DFT results

Ag₂HgGeS₂Te₂ (space group C2), uniaxial [010] strain of -3% / DFT-LDA / volume: 25.5 Å³ per atom